According to vdW-DF2, Br2 adsorbate on the clean (0001) surface of cobalt (coverage 1.19 per nm², reacted: split into 2 × Br (on Co), 1 Br-Br bond opened) has a shortest interfacial Br-Co bond, adsorbate Br to substrate Co of 2.60 Å.